At the rSCAN level, AcAgTeO6 (P312) (remark: doubtful: it includes the strain energy of another functional's geometry) shows a heat of formation of -1.6 eV per atom.
According to PBEsol, LiZrPdAl (F$\bar{4}$3m) has a mean atomic volume of 16 Å3/atom.
At the SevenNet-0 (machine-learned potential) level, LuAuOS (Cmme) shows a bulk elastic modulus of 93 GPa.
At the HSE06+D3(BJ) level, C$_{4}$H$_{7}$I$_{2}$NS$_{2}$ (Cc) (pressure: 2.5 GPa) shows a calculated band-gap energy of 3.3 eV.
At the PBEsol level, Ag$_{2}$O$_{3}$ (Fdd2) (ε$_{biax}$ = +1% in the (100) plane) shows a CBM effective mass of 0.90 m_0.
At the PBEsol level, KNaMnH$_{6}$ (P4$_{2}$/mmc) shows a bulk elastic modulus of 19 GPa.
At the mTASK level, Zn$_{2}$AlNS$_{2}$ (Cmc2$_{1}$) shows a calculated direct band gap of 4.261 eV.
At the PBEsol level, TiNbCo$_{5}$Pt (Pmm2) shows a heat of formation of -0.4 eV per atom.
At the PBEsol+DMFT level, Co3C (R-3c) shows a max. long-lived d moment (PM state) of 0.493 μ_B, a largest instantaneous d-shell magnetic moment of 1.521 μ_B and a m*/m$_{band}$ of 1.887.
According to PET-MAD-S 1.6 (machine-learned potential), Pt$_{5}$LiAg$_{2}$ (I4/mmm) (ε$_{biax}$ = -3% in the (001) plane) has an E$_{strain}$ of 18.97 meV per atom and an average in-plane normal stress (+ tensile, − compressive) of -7.260 GPa.
At the PBEsol+SOC level, NbNi$_{7}$ (Fm$\bar{3}$m) (remark: doubtful) shows a magnetic moment of 0.0 μB/atom.
At the r2SCAN level, Y3IrCuNiAl3 (P-62c) shows a mass per unit volume of 6.447 g/cm^3, an avg. NN distance r$_{NN}$ of 2.730 angstrom, a lattice parameter a of 7.017 angstrom and a lattice parameter c of 7.998 angstrom.
At the r2SCAN level, MgC$_{2}$ (P4$_{2}$/mnm) (ε$_{biax}$ = +1.6% in the (001) plane) shows a calculated band-gap energy of 2.9 eV.
According to PBEsol+D3, Ga2S3 (I41md) (+2% uniaxial strain along [001]) has a CBM effective mass of 0.28 m_0.
According to PBEsol, Ba2PtCuSb2 (P-6m2) (+1.5% biaxial strain in the (0001) plane) has a near-Fermi-level density of states (DOS, window half-width ≈ 0.2 eV) of 0.498 states/eV per atom, an E$_{strain}$ of 6.086 meV per atom and an average in-plane normal stress (+ tensile, − compressive) of 2.211 GPa.
According to HSE12, ordered NaBr$_{0.5}$I$_{0.5}$ (P4/mmm) (P2/m-type order, 67% pairs of dissimilar atoms) (remark: doubtful: it includes the strain energy of another functional's geometry) has an E − E(R$\bar{3}$m ordering) of 10.79 meV per atom.
According to PBEsol, Cu$_{2}$ZnGeSTe$_{3}$ (Cm) has a near-Fermi-level density of states (DOS, window half-width ≈ 0.2 eV) of 0.077 states/eV per atom.
At the r2SCAN+D3(BJ) level, ordered GaTe$_{0.5}$Se$_{0.5}$ (P6$_{3}$mc) (ε$_{biax}$ = -0.8% in the (0001) plane) shows an E$_{strain}$ of 1.464 meV per atom and an average in-plane normal stress (+ tensile, − compressive) of -0.903 GPa.
According to PBEsol+DMFT, CoPtNi$_{2}$Al$_{4}$ (P4mm) has a max. long-lived d moment (PM state) of 0.294 μ_B, a largest instantaneous d-shell magnetic moment of 1.322 μ_B and a m*/m$_{band}$ of 1.339.
According to r2SCAN, Mg3HfTi2Ag6 (Cmmm) (+1% uniaxial strain along [100]) has a near-Fermi-level density of states (DOS, window half-width ≈ 0.4 eV) of 0.570 states/eV per atom, an electron spin polarization in an energy window around E$_{F}$ of 18.34 %, a highest spin magnetic moment among all atomic sites of 1.100 μ_B, an E$_{strain}$ of 0.367 meV per atom and an axial stress under uniaxial loading (tensile positive) of 0.745 GPa.
At the PBE0 level, CaSbO$_{3}$ (R$\bar{3}$) shows a calculated direct band gap of 3.838 eV and a median of the optical transition energies of 8.480 eV.
At the PBEsol level, ScAl$_{5}$As$_{5}$Se (P1) shows a mean atomic volume of 19 Å3/atom.
According to PET-OMat-S (machine-learned potential), MoTaS$_{2}$Te$_{2}$ (P$\bar{6}$m2) (remark: doubtful: it includes the strain energy of another functional's geometry) has a heat of formation of -0.6 eV per atom.
According to MACE-MPA-0+D3(BJ) (machine-learned potential), SrScAgTe$_{3}$ (C2/m) (remark: without LO-TO splitting) has a highest optical phonon frequency at Γ of 206 cm-1.
According to PBEsol, InYS$_{2}$ (P2) (in the InBiS$_{2}$ lattice) has an avg. NN distance r$_{NN}$ of 2.644 angstrom and an Y-site bond length averaged over the 2 nearest neighbours of 2.613 angstrom.
According to vdW-DF3-opt2, Pt$_{3}$Pd$_{2}$Cu (P$\bar{3}$m1) (pressure: 6 GPa) has a mean atomic volume of 14 Å3/atom.
According to LDA (VWN), Ti$_{6}$C$_{3}$N$_{2}$ (C2/m) (ε$_{biax}$ = -3% in the (010) plane) has a calculated band-gap energy of 0.0 eV.
At the B3PW91 level, Mg$_{3}$S$_{2}$Se (P6$_{3}$mc) (pressure: 2 GPa) shows a calculated band-gap energy of 4.5 eV.
According to DD-RSH-CAM, K$_{2}$ZnCl$_{4}$ (C2/m) has a calculated band-gap energy of 7.4 eV.
At the PBEsol level, NbTaInC (P$\bar{3}$m1) (in the NbVInC lattice) shows an elastic tensor component C$_{33}$ of 409.5 GPa, an elastic tensor component C$_{44}$ of 161.1 GPa, a Poisson's ratio ν$_{H}$ in the Hill approximation of 0.277, a polycrystalline longitudinal sound velocity of 6.103 km s⁻¹, a S-wave velocity of the polycrystalline material of 3.389 km s⁻¹ and a Debye characteristic temperature from elastic data of 463.0 K.
According to HSE06, Sr$_{2}$HfPtO$_{6}$ (Fm$\bar{3}$m) (pressure: 2.5 GPa) has a lattice parameter a of 7.994 angstrom, a mass per unit volume of 8.384 g/cm^3, an avg. NN distance r$_{NN}$ of 2.150 angstrom, a shortest O–neighbor distance in the first coordination shell of 1.975 angstrom, a distance from O to its farthest first-shell neighbor of 2.022 angstrom and a relative volume variation of -1.264 %.
According to r2SCAN, Hf$_{4}$CoNi$_{3}$Si$_{4}$ (Pm) has a Hf-site bond length averaged over the 11 nearest neighbours of 2.813 angstrom.